PBEsol gives monoclinic Bi$_{2}$AlGaO$_{6}$ (bismuth aluminum gallium oxide) (space group No. 8) (remark: doubtful: the cell and its end members may not have kept one structure) an excess enthalpy over a mechanical mixture of Cm BiGaO$_{3}$ and Cm BiAlO$_{3}$ of 4.520 meV per atom.